HfO2(001) (monoclinic, aminated, 3.8 bridging NH2 + 3.8 bridging OH per nm²), surface Hf atom (bonded to 6 O; 1.7 Å below the adsorbate-free surface's top heavy atom) beside reacted Sn(NMe2)4 (turned into C8H25N4Sn (with H from the slab, on Hf and N)), coverage = 0.95/nm2 by HSE06 ΔSCF on r²SCAN+rVV10 geometries (remark: its lab check passed, but had no case like this; the surface is metastable, as it has a lower form; its calibration, in a metal, may not carry over; other products may be lower; less sure for a transition metal in a compound) => Hf 4f7/2 core ionization energy (relative to the vacuum level of the surface with no adsorbate, calibrated using one experimental peak) 20.35 eV